Calculated properties

We ran r2SCAN meta-GGA on platinum at the palladium position (PtPd) (site 1 of 7) in Pd₁₃Mo₃ (Amm2, No. 38) (site fraction 1/26) and found that its a-axis length is 7.664 Å, its b lattice parameter is 7.911 Å, its c lattice constant is 7.880 Å, its mean distance between the dopant and its 12 nearest neighbours is 2.766 Å and its ΔV/V (per-atom volumes) is 0.096 %.
When Ta₂Ba₃O₇ (I4/mmm, No. 139) is calculated with r2SCAN meta-GGA, the a-axis length is 4.079 Å and the c lattice constant is 21.69 Å.
We ran r2SCAN meta-GGA on chlorine at the sulfur position (ClS) (next to 1 In, 1 Mg and 2 Sc) in InScMgS₄ (Imma, No. 74) (site fraction 1/16) and found that its a-axis length is 7.584 Å, its b lattice parameter is 7.565 Å, its c lattice constant is 10.77 Å, its mean distance between the dopant and its 4 nearest neighbours is 2.765 Å and its ΔV/V (per-atom volumes) is 1.018 %.
We ran r²SCAN+D3(BJ) on ordered GaSe₀.₇₅S₀.₂₅ (Pmn2₁, No. 31) and found that its a-axis length is 3.712 Å, its b lattice parameter is 15.96 Å and its c lattice constant is 6.424 Å.
We ran r²SCAN+D3(BJ) on iodine at the sulfur position (IS) in ordered W₀.₇₅Mo₀.₂₅S₀.₅Se₁.₅ (P6̄m2, No. 187) (site fraction 1/6) and found that its a-axis length is 3.274 Å, its c lattice constant is 26.13 Å, its mean distance between the dopant and its 3 nearest neighbours is 2.814 Å and its ΔV/V (per-atom volumes) is 1.868 %.
When ordered Sn₀.₅Ge₀.₅Se (P3m1, No. 156) is calculated with r2SCAN meta-GGA, the a-axis length is 4.060 Å and the c lattice constant is 21.69 Å.
We ran r2SCAN meta-GGA on lanthanum at the strontium position (LaSr) (14-fold site) in Sr₅As₃ (P6₃/mcm, No. 193) (site fraction 1/30) and found that its a-axis length is 8.991 Å, its c lattice constant is 7.324 Å, its mean distance between the dopant and its 14 nearest neighbours is 3.582 Å and its ΔV/V (per-atom volumes) is -0.057 %.
We ran r2SCAN meta-GGA on carbon at the boron position (CB) in Mo₂TaB₂ (P4/mbm, No. 127) (site fraction 1/12) and found that its a-axis length is 6.087 Å, its c lattice constant is 3.175 Å, its mean dopant–nearest-neighbour distance is 1.887 Å and its ΔV/V (per-atom volumes) is -0.427 %.
We ran DFT (PBEsol) on NaCs₂AsBr₆ (Fm3̄m, No. 225) and found that its a-axis length is 11.00 Å.
We ran r2SCAN meta-GGA on lithium at the germanium position (LiGe) in Fe₃Ge (Pm3̄m, No. 221) (site fraction 1/8) and found that its a-axis length is 3.649 Å, its mean distance between the dopant and its 12 nearest neighbours is 2.565 Å and its ΔV/V (per-atom volumes) is -1.385 %.
We ran r²SCAN+D3(BJ) on beta-selenium(IV) oxide and found that its a-axis length is 5.088 Å, its b lattice parameter is 4.498 Å and its c lattice constant is 7.425 Å.
When selenium at the tellurium position (SeTe) in ordered Cd₀.₇₅Hg₀.₂₅Te (I4̄2m, No. 121) (site fraction 1/16) is calculated with r2SCAN meta-GGA, the a-axis length is 6.541 Å, the c lattice constant is 13.05 Å, the mean distance between the dopant and its 4 nearest neighbours is 2.702 Å and the ΔV/V (per-atom volumes) is -1.185 %.
When W₃TaSe₈ (P6̄m2, No. 187) is calculated with rev-vdW-DF2, the a-axis length is 3.339 Å and the c lattice constant is 26.04 Å.
We ran r2SCAN meta-GGA on RhKTe₂ (R3̄m, No. 166) and found that its a-axis length is 4.108 Å and its c lattice constant is 23.14 Å.
We ran r2SCAN meta-GGA on ordered In₀.₅Ga₀.₅P₀.₅Sb₀.₅ (P4̄m2, No. 115) and found that its a-axis length is 4.241 Å and its c lattice constant is 12.10 Å.
When lead at the indium position (PbIn) (site 7 of 7) in In₇P₂As₄Sb (Cm, No. 8) (site fraction 1/21) is calculated with r2SCAN meta-GGA, the a-axis length is 7.520 Å, the b lattice parameter is 4.343 Å, the c lattice constant is 24.93 Å, the mean distance between the dopant and its 4 nearest neighbours is 2.775 Å and the ΔV/V (per-atom volumes) is 1.052 %.
When Nb3Al2C (P4132) is calculated with r2SCAN meta-GGA, the a-axis length is 7.092 Å.
When Ti₃C₂N (Immm, No. 71) is calculated with r2SCAN meta-GGA, the a-axis length is 3.036 Å, the b lattice parameter is 4.288 Å, the c lattice constant is 9.121 Å, the density ρ is 5.080 g/cc, the average nearest-neighbour interatomic distance is 2.141 Å and the separation of the closest pair of atoms is 2.140 Å.
When arsenic at the tin position (AsSn) (next to 2 Ge and 2 Si) in ordered Sn₀.₂₅Ge₀.₆₂₅Si₀.₁₂₅ (Pm, No. 6) (with 25% arsenic) is calculated with r2SCAN meta-GGA, the a-axis length is 6.757 Å, the b lattice parameter is 4.089 Å, the c lattice constant is 7.190 Å, the mean distance between the dopant and its 4 nearest neighbours is 2.553 Å and the ΔV/V (per-atom volumes) is -1.858 %.
When tin at the phosphorus position (SnP) (site 1 of 3) in SrP₂ (P2₁/c, No. 14) (site fraction 1/24) is calculated with r2SCAN meta-GGA, the a-axis length is 6.203 Å, the b lattice parameter is 11.99 Å, the c lattice constant is 7.546 Å, the mean distance between the dopant and its 2 nearest neighbours is 2.525 Å and the ΔV/V (per-atom volumes) is 1.977 %.
When a (010) surface slab of SnLa₂Se (thickness: approx. 12 Å, indexing: ordered cell) is calculated with DFT (PBEsol), the a-axis length is 4.378 Å, the b lattice parameter is 4.453 Å, the average nearest-neighbour interatomic distance is 3.064 Å and the thickness between the outermost atoms is 9.335 Å.
When eta-Cr₃Nb₃C is calculated with r2SCAN meta-GGA, the a-axis length is 11.50 Å.
We ran r2SCAN meta-GGA on nitrogen at the oxygen position (NO) (site 3 of 4) in Ti₂ScYO₇ (C2, No. 5) (with 4.76% nitrogen) and found that its a-axis length is 6.604 Å, its b lattice parameter is 9.075 Å, its c lattice constant is 5.193 Å, its mean distance between the dopant and its 2 nearest neighbours is 1.908 Å and its ΔV/V (per-atom volumes) is 0.150 %.
We ran DFT (PBEsol) on a (101̄0) surface slab of ZnPtSr (thickness: approx. 12 Å, indexing: ordered cell) and found that its a-axis length is 4.210 Å, its b lattice parameter is 7.229 Å, its average nearest-neighbour interatomic distance is 2.769 Å and its thickness between the outermost atoms is 11.53 Å.
We ran r2SCAN meta-GGA on ordered CdS₀.₂Se₀.₈ (Immm, No. 71) and found that its a-axis length is 3.989 Å, its b lattice parameter is 5.649 Å, its c lattice constant is 19.97 Å, its density ρ is 6.717 g/cc, its average nearest-neighbour interatomic distance is 2.798 Å and its separation of the closest pair of atoms is 2.747 Å.
Measurements on NbNiP2 (orthorhombic, Pnma) find a density of 6.25 g/cm³ (directly measured density). When NbNiP₂ (P6₃/mmc, No. 194) is calculated with r2SCAN meta-GGA, the a-axis length is 3.376 Å, the c lattice constant is 11.37 Å, the density ρ is 6.319 g/cc, the average nearest-neighbour interatomic distance is 2.358 Å and the separation of the closest pair of atoms is 2.298 Å.
When tantalum at the zirconium position (TaZr) in rock-salt zirconium mononitride (Fm3̄m, No. 225) (site fraction 1/27) is calculated with r2SCAN meta-GGA, the a-axis length is 4.578 Å, the mean distance between the dopant and its 6 nearest neighbours is 2.246 Å and the ΔV/V (per-atom volumes) is -0.521 %.
When Na substituting for Nb in rock-salt NbC (Fm-3m) (1 in 16) is calculated with r2SCAN meta-GGA, the a-axis length is 4.487 Å, the mean distance between the dopant and its 6 nearest neighbours is 2.302 Å and the ΔV/V (per-atom volumes) is 0.382 %.
When gallium at the silicon position (GaSi) in La₂MgSiO₆ (R3̄, No. 148) (site fraction 1/4) is calculated with r2SCAN meta-GGA, the a-axis length is 5.456 Å, the c lattice constant is 13.20 Å, the mean distance between the dopant and its 6 nearest neighbours is 1.947 Å and the ΔV/V (per-atom volumes) is 2.547 %.
When SnHf₄C₂As (P6̄m2, No. 187) is calculated with r2SCAN meta-GGA, the a-axis length is 3.381 Å and the c lattice constant is 13.36 Å.
When copper at the ruthenium position (CuRu) in Ga₂Ru₂YB (P4/mmm, No. 123) (site fraction 1/8) is calculated with r2SCAN meta-GGA, the a-axis length is 4.146 Å, the c lattice constant is 5.426 Å, the mean distance between the dopant and its 2 nearest neighbours is 2.056 Å and the ΔV/V (per-atom volumes) is -0.322 %.
When V₃Se₄ (P6₃/m, No. 176) is calculated with r2SCAN meta-GGA, the a-axis length is 9.576 Å, the c lattice constant is 3.357 Å, the density ρ is 5.839 g/cc, the average nearest-neighbour interatomic distance is 2.469 Å and the separation of the closest pair of atoms is 2.448 Å.